Simulation summary

gas-phase ligand-exchange reaction MoO2Br2 + Al(C2H5)3 → MoO2(C2H5)Br + Al(C2H5)2Br by PBE0-D3(BJ)//ωB97X-D3(BJ) (remark: not checked against measurements) → H(products) − H(reactants) at 298 K -61.1 kJ mol⁻¹